Formula	Space group	System	Method	Remark	Result
tetragonal Al$_{11}$Ti$_{4}$Zn	P4mm	Ga-for-Al substitution ($\mathrm{Ga_{Al}}$) (site 6 of 7), 9.09% Ga substitution	MS1	-	electronic DOS in a window of about ±0.4 eV centered on the Fermi energy 0.338 states/eV per atom
rhombohedral Al$_{3}$IrMg$_{2}$	R-3m	-	GGA-PBEsol	-	electronic DOS in a window of about ±0.4 eV centered on the Fermi energy 0.356 states/eV per atom
monoclinic NiPdScSi$_{3}$	C2/m	Pt-for-Pd substitution ($\mathrm{Pt_{Pd}}$), 1 of 8 replaced	r²SCAN	-	electronic DOS in a window of about ±0.4 eV centered on the Fermi energy 0.360 states/eV per atom
monoclinic PSn$_{6}$Te$_{11}$Y$_{18}$	C2	-	TM	-	electronic DOS in a window of about ±0.4 eV centered on the Fermi energy 0.305 states/eV per atom
tetragonal Bi$_{3}$O$_{2}$Sr$_{7}$	I4/mmm	-	MGGAC	doubtful	electronic DOS in a window of about ±0.4 eV centered on the Fermi energy 0.435 states/eV per atom
tetragonal CrInPt$_{6}$	P4/mmm	-	GGA-PBEsol	-	electronic DOS in a window of about ±0.4 eV centered on the Fermi energy 0.922 states/eV per atom; DOS spin polarization near E$_{F}$ 43.92 %; largest local magnetic moment (spin contribution) 2.492 μ_B
Ca3YAl8	P3m1	-	AM05	-	electronic DOS in a window of about ±0.4 eV centered on the Fermi energy 0.532 states/eV per atom
tetragonal N$_{4}$UW	P4/mmm	-	PBEsol+SOC	-	electronic DOS in a window of about ±0.4 eV centered on the Fermi energy 0.480 states/eV per atom
orthorhombic IrTi	Cmcm	-	r2SCAN+SOC	-	electronic DOS in a window of about ±0.4 eV centered on the Fermi energy 0.706 states/eV per atom
rhombohedral Mo$_{3}$W$_{4}$	R3m	neutral W monovacancy ($\mathrm{V_{W}}$) (next to 1 Mo and 7 W), supercell size: 28 atoms	r²SCAN	-	electronic DOS in a window of about ±0.4 eV centered on the Fermi energy 0.506 states/eV per atom
tetragonal Fe$_{13}$GeSn$_{2}$	P4/mmm	-	SCAN+rVV10	-	electronic DOS in a window of about ±0.4 eV centered on the Fermi energy 0.632 states/eV per atom; DOS spin polarization near E$_{F}$ -44.48 %; largest local magnetic moment (spin contribution) 2.800 μ_B
tetragonal Ca$_{3}$LaSn$_{12}$	P4/mmm	neutral antisite La on the Ca sublattice ($\mathrm{La_{Ca}}$) (site 1 of 2), supercell size: 32 atoms	GGA-PBEsol	-	electronic DOS in a window of about ±0.4 eV centered on the Fermi energy 0.465 states/eV per atom
A15 GeNb$_{3}$	-	Au-for-Ge substitution ($\mathrm{Au_{Ge}}$), 1 of 8 replaced	MGGAC	-	electronic DOS in a window of about ±0.4 eV centered on the Fermi energy 0.997 states/eV per atom
tetragonal Ag$_{2}$PdY$_{3}$	P4/mmm	-	mBEEF	-	electronic DOS in a window of about ±0.4 eV centered on the Fermi energy 0.673 states/eV per atom
orthorhombic AuBa$_{3}$Ga	Fmmm	neutral Ba monovacancy ($\mathrm{V_{Ba}}$) (4-fold site), supercell size: 30 atoms	rev-vdW-DF2	-	electronic DOS in a window of about ±0.4 eV centered on the Fermi energy 0.834 states/eV per atom
tetragonal La$_{2}$Mg$_{2}$NSb$_{2}$	I4/mmm	neutral interstitial La ($\mathrm{La_{i}}$), supercell size: 35 atoms	HSE	-	electronic DOS in a window of about ±0.4 eV centered on the Fermi energy 0.328 states/eV per atom
rhombohedral Ba$_{8}$IrSr$_{6}$	R-3	neutral Sr monovacancy ($\mathrm{V_{Sr}}$), supercell size: 30 atoms	rev-vdW-DF2	-	electronic DOS in a window of about ±0.4 eV centered on the Fermi energy 1.326 states/eV per atom
MnNi14Sn	P4/mmm	neutral O interstitial, 32-atom cell	r²SCAN	-	electronic DOS in a window of about ±0.4 eV centered on the Fermi energy 0.961 states/eV per atom; DOS spin polarization near E$_{F}$ -62.80 %; net spin magnetisation per cell 24.74 μ_B; largest local magnetic moment (spin contribution) 3.678 μ_B
cubic AsFe$_{3}$	Pm-3n	-	SCAN+rVV10	-	electronic DOS in a window of about ±0.4 eV centered on the Fermi energy 0.517 states/eV per atom; DOS spin polarization near E$_{F}$ -48.13 %; largest local magnetic moment (spin contribution) 2.559 μ_B
tetragonal ordered Zr$_{3}$In$_{0.25}$Al$_{0.75}$	P4/mmm	neutral interstitial Al ($\mathrm{Al_{i}}$), supercell size: 32 atoms	SOGGA	-	electronic DOS in a window of about ±0.4 eV centered on the Fermi energy 0.903 states/eV per atom
trigonal AlMoN$_{2}$	P3m1	C-for-N substitution ($\mathrm{C_{N}}$) (next to 3 Al and 1 Mo), 12.5% C substitution	MS-B86bl	-	electronic DOS in a window of about ±0.4 eV centered on the Fermi energy 0.580 states/eV per atom
Yb2AgAuIn4	Amm2	-	rMS-RPBEl	-	electronic DOS in a window of about ±0.4 eV centered on the Fermi energy 0.327 states/eV per atom
tetragonal Si$_{2}$V	I4/mmm	neutral H interstitial defect ($\mathrm{H_{i}}$), supercell size: 27 atoms	HSE	-	electronic DOS in a window of about ±0.4 eV centered on the Fermi energy 0.304 states/eV per atom
YPd2Si2	I4/mmm	Pt substituting for Pd, 10% Pt	r²SCAN	-	electronic DOS in a window of about ±0.4 eV centered on the Fermi energy 0.453 states/eV per atom
cubic Cu$_{3}$O$_{12}$Ti$_{4}$	Im-3	neutral Cu monovacancy ($\mathrm{V_{Cu}}$), supercell size: 38 atoms	HSE	-	electronic DOS in a window of about ±0.4 eV centered on the Fermi energy 0.387 states/eV per atom
trigonal PdSr$_{6}$Zn	P-31c	-	HISS	-	electronic DOS in a window of about ±0.4 eV centered on the Fermi energy 0.761 states/eV per atom
tetragonal Co$_{2}$MgP$_{2}$	I4/mmm	-	r²SCAN	-	electronic DOS in a window of about ±0.4 eV centered on the Fermi energy 0.527 states/eV per atom
Ta2FeB2	P4/mbm	C substituting for B, 1 in 12	HSE	-	electronic DOS in a window of about ±0.4 eV centered on the Fermi energy 0.213 states/eV per atom; DOS spin polarization near E$_{F}$ -5.96 %; net spin magnetisation per cell 13.65 μ_B; largest local magnetic moment (spin contribution) 2.690 μ_B
triclinic GeSi$_{7}$Sn$_{4}$	P1	-	LDA	-	electronic DOS in a window of about ±0.4 eV centered on the Fermi energy 0.087 states/eV per atom
monoclinic ordered SnSi$_{2.5}$Ge$_{0.5}$C$_{3}$	Cm	Ga-for-Si substitution ($\mathrm{Ga_{Si}}$) (site 2 of 5), 20% Ga substitution	GGA-PBEsol	-	electronic DOS in a window of about ±0.4 eV centered on the Fermi energy 0.156 states/eV per atom
trigonal HfN$_{4}$Nb$_{2}$V	P3m1	neutral interstitial N ($\mathrm{N_{i}}$), supercell size: 32 atoms	GGA-PBEsol	-	electronic DOS in a window of about ±0.4 eV centered on the Fermi energy 0.329 states/eV per atom
rhombohedral Al$_{4}$PtSi	R-3m	neutral Pt monovacancy ($\mathrm{V_{Pt}}$), supercell size: 24 atoms	HSE	-	electronic DOS in a window of about ±0.4 eV centered on the Fermi energy 0.265 states/eV per atom